Simulation summary

- low-density amorphous structure of InGaZnO4 at 5.24 grams per cubic centimetre, Zn atom (bonded to 4 O; 3.95 Å from the defect) at interstitial H (charge +1; as a hydroxyl; nearest metals Zn at 2.5 Å, Zn at 2.6 Å, Ga at 3.3 Å, Zn at 3.4 Å and In at 3.4 Å): DFT-r2SCAN (remark: not checked against measurements; a learned potential made the glass; includes a lasting rearrangement of the glass; without the cell's charged background, about 0.2 eV higher per unit of positive charge; with the core hole its sign may differ) Zn 1s XPS binding energy shift (initial-state approximation) referenced to the mean of all Zn sites in the defect-free film 0.35 eV, defect-induced initial-state shift in the Zn 1s binding energy of the same atom 0.17 eV
- amorphous GaZnO_x (Ga/Zn = 1/2), Zn atom (neighbours O at 1.86, 1.91 and 1.94 Å; nearest metal Zn at 2.76 Å; 2.15 Å from the defect) at an O vacancy (charge +2; the missing O was bonded to 3 Zn; nearest metals Zn at 2.1 Å, Zn at 2.7 Å, Zn at 2.7 Å, Ga at 3.2 Å and Zn at 3.3 Å): DFT-r2SCAN (remark: not checked against measurements; a learned potential made the glass; includes a lasting rearrangement of the glass; without the cell's charged background, about 0.2 eV higher per unit of positive charge; with the core hole its sign may differ) Zn 1s XPS binding energy shift (initial-state approximation) referenced to the mean of all Zn sites in the defect-free film 0.93 eV, defect-induced initial-state shift in the Zn 1s binding energy of the same atom 1.36 eV
- amorphous phase of In-Ga-Zn-O with 1:3:2 cation stoichiometry, Zn atom (bonded to 3 O; 3.31 Å from the defect) at an O vacancy holding one H (charge +1; as H on metal; the missing O was bonded to 2 In, 1 Ga and 1 Zn; nearest metals In at 2.0 Å, Zn at 2.1 Å, In at 2.4 Å, Ga at 3.0 Å and Ga at 3.3 Å): DFT-r2SCAN (remark: not checked against measurements; a learned potential made the glass; without the cell's charged background, about 0.2 eV higher per unit of positive charge; with the core hole its sign may differ) Zn 1s XPS binding energy shift (initial-state approximation) referenced to the mean of all Zn sites in the defect-free film 0.78 eV, defect-induced initial-state shift in the Zn 1s binding energy of the same atom 0.02 eV
- amorphous GaZnO_x (Ga/Zn = 1/5), Zn atom (bonded to 4 O; 2.56 Å from the defect) at interstitial H (charge +1; as a hydroxyl; nearest metals Zn at 2.4 Å, Zn at 2.6 Å, Zn at 3.1 Å, Ga at 3.1 Å and Zn at 3.1 Å): DFT-r2SCAN (remark: not checked against measurements; a learned potential made the glass; without the cell's charged background, about 0.2 eV higher per unit of positive charge; with the core hole its sign may differ) Zn 1s XPS binding energy shift (initial-state approximation) referenced to the mean of all Zn sites in the defect-free film 0.08 eV, defect-induced initial-state shift in the Zn 1s binding energy of the same atom 0.25 eV
- amorphous In-Ga-Zn oxide (In:Ga:Zn = 1:1:4), Zn atom (bonded to 4 O; 2.96 Å from the defect) at an O vacancy (charge 0; the missing O was bonded to 3 Zn; nearest metals Zn at 1.6 Å, Zn at 1.7 Å, Zn at 2.1 Å, Zn at 3.0 Å and Zn at 3.0 Å): DFT-r2SCAN (remark: not checked against measurements; a learned potential made the glass; with the core hole its sign may differ) Zn 1s XPS binding energy shift (initial-state approximation) referenced to the mean of all Zn sites in the defect-free film 0.10 eV, defect-induced initial-state shift in the Zn 1s binding energy of the same atom 0.09 eV
- amorphous InZnO_x (In/Zn = 1/2), Zn atom (neighbours O at 1.89, 1.90, 2.07 and 2.12 Å; nearest metal Zn at 2.89 Å; 2.42 Å from the defect) at interstitial H (charge +1; as a hydroxyl; nearest metals Zn at 2.4 Å, Zn at 2.5 Å, In at 2.7 Å, In at 2.7 Å and Zn at 3.0 Å): DFT-r2SCAN (remark: not checked against measurements; a learned potential made the glass; without the cell's charged background, about 0.2 eV higher per unit of positive charge; with the core hole its sign may differ) Zn 1s XPS binding energy shift (initial-state approximation) referenced to the mean of all Zn sites in the defect-free film 0.49 eV, defect-induced initial-state shift in the Zn 1s binding energy of the same atom 0.37 eV
- amorphous In-Zn oxide (In:Zn = 1:1), Zn atom (bonded to 4 O; 2.41 Å from the defect) at an O vacancy with one H 3.4 Å away (charge -1; as H on metal; the missing O was bonded to 3 In and 1 Zn; the metals nearest to the vacant site are Zn at 1.6 Å, In at 1.9 Å, In at 1.9 Å, In at 2.8 Å and In at 3.4 Å): DFT-r2SCAN (remark: not checked against measurements; a learned potential made the glass; it may ionize in a larger cell; metals trap two of the electrons, and in HSE06 such forms are almost never as stable as charge +1; without the cell's charged background, about 0.2 eV higher per unit of positive charge; with the core hole its sign may differ) Zn 1s XPS binding energy shift (initial-state approximation) referenced to the mean of all Zn sites in the defect-free film 0.31 eV, defect-induced initial-state shift in the Zn 1s binding energy of the same atom 0.11 eV
- amorphous InZnO_x (In/Zn = 1/3), Zn atom (bonded to 4 O; to 5 O without the defect; 3.69 Å from the defect) at an O vacancy with one H 3.0 Å away (charge -1; as H on metal; the missing O was bonded to 1 In and 3 Zn; the metals nearest to the vacant site are Zn at 1.4 Å, Zn at 1.5 Å, In at 2.1 Å, Zn at 2.5 Å and Zn at 3.2 Å): DFT-r2SCAN (remark: not checked against measurements; a learned potential made the glass; it may ionize in a larger cell; metals trap two of the electrons, and in HSE06 such forms are almost never as stable as charge +1; without the cell's charged background, about 0.2 eV higher per unit of positive charge; with the core hole its sign may differ) Zn 1s XPS binding energy shift (initial-state approximation) referenced to the mean of all Zn sites in the defect-free film 0.26 eV, defect-induced initial-state shift in the Zn 1s binding energy of the same atom -0.09 eV
- amorphous phase of In-Ga-Zn-O with 1:3:6 cation stoichiometry, Zn atom (bonded to 4 O; 2.90 Å from the defect) at an O vacancy with one H 2.5 Å away (charge -1; as H on metal; the missing O was bonded to 1 Ga and 2 Zn; the metals nearest to the vacant site are Zn at 1.3 Å, Ga at 1.7 Å, Ga at 2.8 Å, Zn at 2.9 Å and Zn at 3.4 Å): DFT-r2SCAN (remark: not checked against measurements; a learned potential made the glass; metals trap two of the electrons, and in HSE06 such forms are almost never as stable as charge +1; without the cell's charged background, about 0.2 eV higher per unit of positive charge; with the core hole its sign may differ) Zn 1s XPS binding energy shift (initial-state approximation) referenced to the mean of all Zn sites in the defect-free film 0.16 eV, defect-induced initial-state shift in the Zn 1s binding energy of the same atom 0.22 eV
- amorphous phase of In-Ga-Zn-O with 5:1:6 cation stoichiometry, Zn atom (bonded to 4 O; to 3 O without the defect; 2.46 Å from the defect) at interstitial H (charge -1; as a hydroxyl; nearest metals Zn at 2.3 Å, Zn at 2.4 Å, Zn at 2.5 Å, In at 2.9 Å and Zn at 2.9 Å): DFT-r2SCAN (remark: not checked against measurements; a learned potential made the glass; it may ionize in a larger cell; metals trap two of the electrons, and in HSE06 such forms are almost never as stable as charge +1; includes a lasting rearrangement of the glass; without the cell's charged background, about 0.2 eV higher per unit of positive charge; with the core hole its sign may differ) Zn 1s XPS binding energy shift (initial-state approximation) referenced to the mean of all Zn sites in the defect-free film 0.07 eV, defect-induced initial-state shift in the Zn 1s binding energy of the same atom -0.77 eV
- amorphous Ga-Zn oxide (Ga:Zn = 1:1), Zn atom (bonded to 4 O; 3.80 Å from the defect) at an O vacancy (charge 0; the missing O was bonded to 2 Ga and 1 Zn; nearest metals Ga at 1.5 Å, Ga at 1.7 Å, Ga at 3.5 Å, Ga at 3.6 Å and Zn at 3.6 Å): DFT-r2SCAN (remark: not checked against measurements; a learned potential made the glass; includes a lasting rearrangement of the glass; with the core hole its sign may differ) Zn 1s XPS binding energy shift (initial-state approximation) referenced to the mean of all Zn sites in the defect-free film 0.30 eV, defect-induced initial-state shift in the Zn 1s binding energy of the same atom 0.09 eV
- amorphous GaZnO_x (Ga/Zn = 2/1), Zn atom (bonded to 4 O; 3.49 Å from the defect) at interstitial H (charge -1; as H on metal; nearest metals Zn at 1.7 Å, Zn at 1.7 Å, Ga at 2.5 Å, Ga at 3.1 Å and Ga at 3.3 Å): DFT-r2SCAN (remark: not checked against measurements; a learned potential made the glass; usually not the lowest form at this charge; includes a lasting rearrangement of the glass; without the cell's charged background, about 0.2 eV higher per unit of positive charge; with the core hole its sign may differ) Zn 1s XPS binding energy shift (initial-state approximation) referenced to the mean of all Zn sites in the defect-free film -0.50 eV, defect-induced initial-state shift in the Zn 1s binding energy of the same atom -0.06 eV